Crystal & Space group & Case & Functional & Seebeck coefficient α for a doping density of 1e+18/cm³ at 900 K [uV/K] & Seebeck coefficient α for a doping density of 1e+19/cm³ at 900 K [uV/K] & Seebeck coefficient α for a doping density of 1e+20/cm³ at 900 K [uV/K] & Seebeck coefficient α for a doping density of 1e+21/cm³ at 900 K [uV/K] \\
\hline
ScVO$_{4}$ & P2/c, monoclinic & holes & HSE06 + SOC & 771 & 573 & 376 & 192 \\